When the etch step *AlF + *NH + HCl(g) → *AlF-Cl + *NH-H (HCl splitting its H-Cl bond over AlF and NH) on AlN(10-10), with one F on each top Al and one H on each top N (0.93 nm² cell) is calculated with RPBE//r²SCAN+rVV10 (remark: not checked against measurements), the E(TS) − E(adsorbed reactants) is 2.48 eV, the TS energy relative to isolated reactants is 2.49 eV and the reverse barrier is 0.18 eV. We ran r²SCAN+rVV10 on the reaction O-H* + Ru(PhEt)(Et-chd) → O-Ru(PhEt)(Et-chd·H)* (Ru(PhEt)(Et-chd) = (1-ethyl-1,4-cyclohexadiene)(ethylbenzene)ruthenium) on amorphous Al₂O₃ with 7.2 OH per 100 Å² of surface (surface cell area 1.11 nm²) (remark: this method missed its lab check on barriers; a lower path may exist; crowded by its periodic images; one patch of a glass that a learned potential made; the slab has a lower form) and found that its E_TS − E_IS, with the adsorbed state as initial state (IS) is 1.49 eV and its E_TS relative to the separated reactants is 0.27 eV. We ran HSE06-D3(BJ)//r²SCAN+rVV10 with a ωB97M-V cluster correction on the reaction O-H* + SiHCl3 → O-SiCl3* + H2 (first ligand exchange) on amorphous SiO2 with 4.1 OH per nm² (1.45 nm² cell) (remark: r2SCAN+rVV10 missed its lab check on barriers; one patch of a glass that a learned potential made) and found that its E(TS) − E(adsorbed reactants) is 1.44 eV, its TS energy relative to isolated reactants is 0.68 eV, its reverse barrier from the adsorbed products is 1.90 eV and its effective barrier with desorption included (largest climb from any state to a later one along the reaction path) is 1.44 eV. We ran HSE06-D3(BJ)//r²SCAN+rVV10 on the reaction InCH3(g) + H* → InH(CH3)* (insertion in a surface bond) at a surface P atom on H-covered InP(001)-2×2 (one H on each dimer, 1.39 nm² cell) (remark: not checked against measurements; a lower path may exist) and found that its surface reaction barrier from the adsorbed reactant, E_act is 0.87 eV, its E_TS relative to separated reactants is -0.09 eV and its reverse barrier is 1.25 eV. We ran RPBE//r²SCAN+rVV10 on the etch step (*C)3Si(OH) + HCl(g) → (*C)3SiCl + H2O(g) (HCl replacing OH) on SiC (4H polytype, (0001) surface, one OH on every top Si) (cell area 0.98 nm²) (remark: r2SCAN+rVV10 missed its lab check on barriers; on the hexagonally stacked one of this polytype's two terraces; the saddle may be that of another motion) and found that its E(TS) − E(adsorbed reactants) is 2.36 eV, its TS energy relative to isolated reactants is 2.37 eV and its reverse barrier from the adsorbed products is 1.96 eV. We ran HSE06-D3(BJ)//r²SCAN+rVV10 on the reaction F* + H* → HF(g) (recombinative desorption) at neighbouring atoms of two dimers in one row (Ge-F and Ge-H) on otherwise H-saturated Si(001)(2×1) (2.36 nm² supercell) (remark: r2SCAN+rVV10 missed its lab check on barriers; a state with two lone dangling bonds may have a lower, spin-polarized form) and found that its activation energy E_a is 1.92 eV, its reverse barrier from the adsorbed products is 0.27 eV and its overall reaction barrier, maximum energy rise from any state to a subsequent state, including product desorption is 1.94 eV. When the etch step (*Ge)2(*GeH)GeH + HBr(g) → (*Ge)2GeHBr + *GeH2 (HBr breaking the Ge-Ge dimer bond) on Ge(100)-(2×1):H with one H per dimer atom (cell area 1.28 nm²) is calculated with rev-vdW-DF2//r²SCAN+rVV10 (remark: r2SCAN+rVV10 missed its lab check on barriers; a lower path may exist), the E(TS) − E(adsorbed reactants) is 1.05 eV, the TS energy relative to isolated reactants is 0.88 eV, the reverse barrier is 1.57 eV and the overall barrier height (largest energy of any state relative to any preceding state) is 1.05 eV. When the reaction SiH2Cl2(g) → SiHCl2* + H* (dissociative adsorption) at the two atoms of one dimer (bare Si and bare Si) on clean Si(001)-2×1, with one P atom just under the site (2.36 nm² cell) is calculated with HSE06-D3(BJ)//r²SCAN+rVV10 (remark: r2SCAN+rVV10 missed its lab check on barriers; its electronic state is in doubt), the surface reaction barrier from the adsorbed reactant, E_act is 0.20 eV, the E_TS relative to separated reactants is -0.37 eV, the reverse barrier is 2.22 eV and the energetic span δE, max(E_j − E_i) with state j after state i is 0.20 eV. When the reaction C4H7O2* + H2 → nPrCOOH + H* at a full inhibitor layer of butanoic acid (bound by nPrCOOH + NH2* → C4H7O2* + NH3; 4.3 per nm²) on amorphous Si3N4 with 4.3 NH2 and 4.3 NH per nm² (1.16 nm² cell) is calculated with rev-vdW-DF2//r²SCAN+rVV10 (remark: r2SCAN+rVV10 missed its lab check on layers' densities and losses; its edge-sharing tetrahedra may be unusually reactive; one patch of a glass that a learned potential made; the slab has a lower form), the E_TS − E_IS, with the adsorbed state as initial state (IS) is 1.83 eV, the E_TS relative to the separated reactants is 1.72 eV, the energy of the adsorbed products relative to the separated reactants is 0.33 eV, the net reaction energy with reactants and products at infinite separation is 1.07 eV and the ΔE_des (gaseous product) is 0.74 eV. When the etch step (*Si)(*SiH)2SiCl + HCl(g) → (*SiH)2SiCl2 + *SiH (HCl breaking the Si-Si back bond) on hydrogen-terminated silicon (110) with one Si-H bond per top-layer atom (cell area 1.25 nm²) is calculated with HSE06-D3(BJ)//r²SCAN+rVV10 with a ωB97M-V cluster correction (remark: r2SCAN+rVV10 missed its lab check on barriers), the E(TS) − E(adsorbed reactants) is 2.40 eV, the TS energy relative to isolated reactants is 2.23 eV and the reverse barrier is 2.73 eV. We ran rev-vdW-DF2//r²SCAN+rVV10 on the reaction O-H* + MoOCl4 → O-MoOCl3* + HCl (first ligand exchange) on hydroxylated monoclinic HfO2(-111), with 2.3 terminal OH and 2.3 bridging OH per nm² (1.31 nm² cell) (remark: r2SCAN+rVV10 missed its lab check on barriers; a lower path may exist) and found that its surface reaction barrier from the adsorbed reactant, E_act is 0.65 eV, its E_TS relative to separated reactants is -0.69 eV and its reverse barrier from the adsorbed products is 1.10 eV. We ran rev-vdW-DF2//r²SCAN+rVV10 on the ligand transfer F* + Hacac → acac* + HF, which hands acac to a top In atom (originally bonded to 6 F) on (011̄2) surface of InF₃ (1.17 nm² supercell) (remark: r2SCAN+rVV10 missed its lab check on barriers; the barrier may be largely the molecule's release from another site) and found that its forward activation barrier starting from the adsorbed reactant is 0.57 eV, its transition state energy with respect to the separated reactants is -0.36 eV and its reverse barrier from the adsorbed products is 0.23 eV. When the reaction O-H* + Hf(MeCp)2Me(OMe) → O-Hf(MeCp)2Me* + MeOH (Hf(MeCp)2Me(OMe) = methoxo(methyl)bis(methylcyclopentadienyl)hafnium) on Cu₂O(100) with 5.6 bridging OH/nm² (model of native copper oxide) (surface cell area 1.43 nm²) is calculated with r²SCAN+rVV10 (remark: this method missed its lab check on barriers), the E_TS − E_IS, with the adsorbed state as initial state (IS) is 0.58 eV and the E_TS relative to the separated reactants is -0.64 eV. We ran r²SCAN+rVV10 on the reaction SiHCl3(g) → SiHCl2* + Cl* (dissociative adsorption) at the two atoms of one dimer (bare Si and bare Si) on H-passivated Si₀.₇₅Ge₀.₂₅(001)-2×1, except at the reaction site (2.41 nm² supercell) (remark: this method missed its lab check on barriers; one random arrangement of the alloy) and found that its surface reaction barrier from the adsorbed reactant, E_act is 0.19 eV, its E_TS relative to separated reactants is -0.16 eV, its reverse barrier is 2.28 eV and its energetic span δE, max(E_j − E_i) with state j after state i is 0.19 eV. When the reaction BuSH → SBu* + H* (by S-H scission, on the surface's metal atoms; BuSH = butanethiol) on W(110) + (2×1)-O(3-fold hollow) at θ = 1/2 (surface cell area 1.13 nm²) is calculated with rev-vdW-DF2//r²SCAN+rVV10 (remark: r2SCAN+rVV10 missed its lab check on barriers), the E_TS − E_IS, with the adsorbed state as initial state (IS) is 0.34 eV and the E_TS relative to the separated reactants is -0.89 eV. We ran optB88-vdW//r²SCAN+rVV10 on the reaction InCp → C5H4In* + H* (by C-H scission; InCp = (cyclopentadienyl)indium) on bare molybdenum(110) (surface cell area 1.12 nm²) (remark: r2SCAN+rVV10 missed its lab check on barriers; a higher saddle may lie on the way; the adsorbed molecule has a nearly broken bond) and found that its E_TS − E_IS, with the adsorbed state as initial state (IS) is 0.42 eV. We ran optB88-vdW//r²SCAN+rVV10 on the reaction Mo(PhEt)2 → C16H19Mo* + H* (by C-H scission, with the H going to the surface's N; Mo(PhEt)2 = bis(ethylbenzene)molybdenum) on clean TiN(100) surface (surface cell area 1.16 nm²) (remark: r2SCAN+rVV10 missed its lab check on barriers; crowded by its periodic images) and found that its E_TS − E_IS, with the adsorbed state as initial state (IS) is 1.25 eV. When the etch step SF6(g) → 3 F (each on 1 W) + SF3 (near the surface, with no covalent bond to it), where the SF3 is held as a cation (SF6 breaking its S-F bond) on bare WC(0001), ending in W (0.88 nm² cell) is calculated with rev-vdW-DF2//r²SCAN+rVV10 (remark: not checked against measurements), the forward activation barrier starting from the adsorbed reactant is -0.01 eV, the transition state energy with respect to the separated reactants is -0.21 eV, the reverse barrier is 3.96 eV and the highest overall barrier between any state and a later state on the energy profile is 0.00 eV. We ran RPBE//r²SCAN+rVV10 on the reaction H2O → OH* + H* (dissociative adsorption) on bare amorphous InGaZnO4 (1.16 nm² cell) (remark: r2SCAN+rVV10 missed its lab check on barriers; one patch of a glass that a learned potential made) and found that its E(TS) − E(adsorbed reactants) is 0.08 eV, its TS energy relative to isolated reactants is -0.79 eV and its reverse barrier is 0.10 eV. When the reaction O-H* + HfCpCl3 → O-Hf(C5H5)Cl2* + HCl (HfCpCl3 = trichloro(cyclopentadienyl)hafnium) on amorphous WO₃ slab with a surface OH density of 4.1 per nm², modeling the native oxide on tungsten (surface cell area 1.46 nm²) is calculated with r²SCAN+rVV10 (remark: this method missed its lab check on barriers; a lower path may exist; one patch of a glass that a learned potential made), the E_TS − E_IS, with the adsorbed state as initial state (IS) is 0.61 eV and the E_TS relative to the separated reactants is -0.61 eV. We ran rev-vdW-DF2//r²SCAN+rVV10 on the reaction MoO2Cl* + H2 → MoHO2* + HCl on amorphous Ta₂O₅ with 4.7 OH per nm², carrying the product of O-H* + MoO₂Cl₂ → O-MoO₂Cl* + HCl (surface cell area 1.27 nm²) (remark: not checked against measurements; one patch of a glass that a learned potential made; the precursor's own reaction is doubtful; the reference surface relaxed to a lower form; the slab has a lower form) and found that its E_TS − E_IS, with the adsorbed state as initial state (IS) is 1.43 eV, its E_TS relative to the separated reactants is 1.35 eV, its energy of the adsorbed products relative to the separated reactants is 1.09 eV, its net reaction energy with reactants and products at infinite separation is 1.45 eV and its ΔE_des (gaseous product) is 0.36 eV. We ran r²SCAN+rVV10 on the reaction O-Zr(NMe2)3* + H2O → O-Zr(NMe2)2(OH)* + HNMe2 (co-reactant's ligand exchange; following O-H* + Zr(NMe2)4 → O-Zr(NMe2)3* + HNMe2; the grafted Zr is bonded to two O of the surface) on hydroxylated monoclinic ZrO2(-111), with 4.5 bridging OH per nm² (1.33 nm² cell) (remark: this method missed its lab check on barriers; a higher saddle may lie on the way; the barrier may be largely the molecule's release from another site) and found that its surface reaction barrier from the adsorbed reactant, E_act is 1.21 eV, its E_TS relative to separated reactants is -0.03 eV and its reverse barrier from the adsorbed products is 0.94 eV. We ran HSE06-D3(BJ)//r²SCAN+rVV10 on the ligand transfer F* + AlCl(CH3)2 → CH3* + AlFCl(CH3), which hands CH3 to a top Al atom (originally bonded to 4 F and 2 O) on a-AlOF (1.39 nm² supercell) (remark: r2SCAN+rVV10 missed its lab check on barriers; a higher saddle may lie on the way; a lower path may exist; one site of one small amorphous model; other bonds change too; the barrier may be largely the molecule's release from another site; the starting site has a lower form) and found that its forward activation barrier starting from the adsorbed reactant is 2.03 eV. When the etch step *PtF4 + *F → PtF5(g) (the Pt is an adatom, and takes F from the terrace) on Pt(111) with a terrace F coverage of 8.4 nm⁻² (1.07 nm² supercell) is calculated with RPBE//r²SCAN+rVV10 (remark: not checked against measurements; a higher saddle may lie on the way; its electronic state is in doubt), the energy barrier is 0.33 eV and the reverse barrier from the adsorbed products is 0.41 eV.